Computed values

Crystal  Space group  Case  Method  Remark  Result
Zr3Ti3GeSi2  P-62m, No. 189  (10-10) face, d_slab = 18.2 Å  WC  -  calculated band gap 0.00 eV
LuCuCoP2  I-4m2, No. 119  (100) face, d_slab = 3.8 Å  DFT (r2SCAN)  -  work function 4.54 eV
Sc5Ir4Ga  P4/mmm, No. 123  point defect Sc_Ir⁰ (site 1 of 2), supercell of 40 atoms  DFT (r2SCAN)  doubtful: the moment doesn't fit the electron count, so bands are partly filled on this k-mesh  net spin moment of the cell 0.891 μB; largest spin moment on one atom 0.280 μB
SrNiF4  Cmc21, No. 36  (010) face, d_slab = 21.5 Å  r2SCAN+rVV10  not the ground state  electron affinity 3.37 eV
Ba3ZrTi2O9  Amm2, No. 38  point defect S_O (next to 1 Ti), 1 of 18 replaced  hybrid DFT (HSE06)  -  calculated widest gap near the Fermi level 3.169 eV; calculated gap between filled and empty levels 3.169 eV
zinc-blende InAs  F-43m  Mn substituting for In, 25% Mn  r2SCAN+rVV10  -  net spin moment of the cell 4 μB; largest spin moment on one atom 4.042 μB
Ca2Rh2SiGeN2  P21/m, No. 11  -  r2SCAN+D3(BJ)  -  density of states within about 0.4 eV of the Fermi level 0.192 states/eV per atom
SrCd2  Imma, No. 74  (110) face, d_slab = 4.3 Å  DFT (PBEsol)  doubtful  density of states within about 0.2 eV of the Fermi level 0.484 states/eV per atom
Mg4CuO5  I4/mmm  (110) surface, 8.4 Å film  SevenNet-0 (machine-learned potential)  -  surface energy 0.71 J/m²
SmNi2Sb2  P4/nmm, No. 129  -  HSE12s  not the ground state  calculated band gap 0.00 eV
MoPd2  R-3m, No. 166  (0001) face, d_slab = 6.7 Å  MS-B86bl  -  work function 4.01 eV
HfSnSe4  P-3m1, No. 164  point defect In_Hf, 1 of 4 replaced  DFT-LDA  -  calculated gap between filled and empty levels 0.000 eV